Compound, Symmetry, Case, Method, Remark, Result
lanthanum gold germanide LaAuGe, -, "thin film exposing the (11-20) face, thickness t ≈ 9 Å (ordered-cell indices), Cd substitution at the outermost Au sites", DFT-PBEsol, -, density of states within about 0.2 eV of the Fermi energy 1.047 states/eV per atom
Ba2Pt6AlP, R-3m, -, DFT-r2SCAN, -, density of states within about 0.2 eV of the Fermi energy 0.374 states/eV per atom
Ir3Zn, P-6m2, "(11-20) surface, 6.8 Å film", MVS, -, density of states within about 0.2 eV of the Fermi energy 1.088 states/eV per atom
orthorhombic barium gold selenide Ba2AuSe(010) slab, Pmmn, 13.1 Å thick layer, SOGGA, -, density of states within about 0.2 eV of the Fermi energy 0.674 states/eV per atom
tetragonal Rh-Pt compound RhPt3(100) slab, I4/mmm, 7.8 Å thick layer, HSE12s, -, density of states within about 0.2 eV of the Fermi energy 0.991 states/eV per atom
hexagonal N2 P1 Sn1 Ti4(11-20) slab, P-6m2, 7.8 Å thick layer, DFT-PBEsol, -, density of states within about 0.2 eV of the Fermi energy 0.542 states/eV per atom
orthorhombic scandium tungsten oxide ScWO4(010) slab, Cmmm, 13.9 Å thick layer, DFT-r2SCAN, -, density of states within about 0.2 eV of the Fermi energy 0.420 states/eV per atom
orthorhombic calcium rhodium boride CaRh2B2(010) slab, Fddd, 4.6 Å thick layer, DFT-r2SCAN, -, density of states within about 0.2 eV of the Fermi energy 0.409 states/eV per atom
tetragonal Hf-Cu-Zn compound HfCu4Zn4, I4/mmm, -, DFT-HSE06, -, density of states within about 0.2 eV of the Fermi energy 0.245 states/eV per atom
tetragonal Sr-Ca-Pd compound SrCa2Pd2(100) slab, P4/mbm, 11.8 Å thick layer, DFT-r2SCAN, doubtful, density of states within about 0.2 eV of the Fermi energy 0.359 states/eV per atom
rhombohedral nickel germanide Ni3Ge2(0001) slab, R-3m, 18.3 Å thick layer, DFT-PBEsol, -, density of states within about 0.2 eV of the Fermi energy 0.598 states/eV per atom
tetragonal Mn-Pd-Ni-Ga compound MnPdNiGa(100) slab, I-4m2, 5.7 Å thick layer, DFT-HSE06, -, density of states within about 0.2 eV of the Fermi energy 0.370 states/eV per atom; DOS spin polarization near EF -6.41 %; maximum site-projected spin moment 4.525 μ_B
tetragonal Y-Sc-Au-Ag compound YScAuAg(110) slab, P4mm, 4.9 Å thick layer, DFT-HSE06, -, density of states within about 0.2 eV of the Fermi energy 0.573 states/eV per atom
tetragonal magnesium hafnium antimonide MgHfSb(001) slab, P4/nmm, 7.3 Å thick layer, r2SCAN+SOC, doubtful, density of states within about 0.2 eV of the Fermi energy 0.357 states/eV per atom
monoclinic Pd-Ag-Sn compound Pd3Ag2Sn(001) slab, P2/m, 6.9 Å thick layer, DFT-r2SCAN, -, density of states within about 0.2 eV of the Fermi energy 0.302 states/eV per atom
monoclinic lanthanum silver silicide La2AgSi, P21/m, -, DFT-HSE06, -, density of states within about 0.2 eV of the Fermi energy 0.827 states/eV per atom
trigonal Ag-Cu-Al compound Ag3Cu2Al3(11-20) slab, P3m1, 7.1 Å thick layer, DFT (LDA), -, density of states within about 0.2 eV of the Fermi energy 0.323 states/eV per atom
titanium carbide Ti6C5, -, "thin film exposing the (110) face, approximately 9 Å thick, with Hf on the outermost Ti sites", DFT (LDA), -, density of states within about 0.2 eV of the Fermi energy 0.437 states/eV per atom
hexagonal molybdenum nickel arsenide MoNiAs(10-10) slab, P-62m, 15.5 Å thick layer, r2SCAN+rVV10, -, density of states within about 0.2 eV of the Fermi energy 0.697 states/eV per atom
monoclinic Pt-Pd compound Pt2Pd5(001) slab, C2/m, 18.2 Å thick layer, WC, -, density of states within about 0.2 eV of the Fermi energy 1.951 states/eV per atom
tetragonal Nb-V-Fe compound NbVFe2(110) slab, P4/mmm, 3.9 Å thick layer, DFT-PBEsol, doubtful, density of states within about 0.2 eV of the Fermi energy 1.282 states/eV per atom; DOS spin polarization near EF -13.37 %; maximum site-projected spin moment 1.092 μ_B
rhombohedral Pd-Ni-Cu compound PdNiCu2(10-10) slab, R-3m, 6.7 Å thick layer, DFT-HSE06, -, density of states within about 0.2 eV of the Fermi energy 0.263 states/eV per atom; DOS spin polarization near EF -5.40 %; maximum site-projected spin moment 0.982 μ_B
LaPdIn2, Cmcm, "(001) surface, 7.5 Å film", DFT-PBEsol, -, density of states within about 0.2 eV of the Fermi energy 0.824 states/eV per atom
L12 TiAl3, Pm-3m, "(111) surface, 11.4 Å film", DFT-HSE06, -, density of states within about 0.2 eV of the Fermi energy 0.247 states/eV per atom
monoclinic palladium silver telluride Pd8AgTe2(110) slab, C2/m, 7.8 Å thick layer, r2SCAN-L, -, density of states within about 0.2 eV of the Fermi energy 0.609 states/eV per atom
zirconium germanide Zr2Ge, -, "thin film exposing the (101) face, approximately 10 Å thick, with Si on the outermost Ge sites", DFT-r2SCAN, -, density of states within about 0.2 eV of the Fermi energy 0.709 states/eV per atom
monoclinic Pd-Au compound Pd2Au(001) slab, C2/c, 6.9 Å thick layer, DFT-PBEsol, -, density of states within about 0.2 eV of the Fermi energy 1.791 states/eV per atom
Ag5Al, Cmmm, "(010) surface, 6.0 Å film", HISS, -, density of states within about 0.2 eV of the Fermi energy 0.360 states/eV per atom
tetragonal hafnium palladium germanide Hf2PdGe2(100) slab, P4/mbm, 13.1 Å thick layer, DFT-PBEsol, -, density of states within about 0.2 eV of the Fermi energy 0.552 states/eV per atom
hexagonal Mg-Sc-Ni compound MgScNi, P-62m, -, optPBE-vdW, -, density of states within about 0.2 eV of the Fermi energy 0.947 states/eV per atom
cubic cesium tantalum bromide Cs2TaBr6, Fm-3m, -, r2SCAN+SOC, -, density of states within about 0.2 eV of the Fermi energy 0.977 states/eV per atom
HfTi2C, Cmmm, "(100) surface, 11.4 Å film", DFT (LDA), -, density of states within about 0.2 eV of the Fermi energy 1.069 states/eV per atom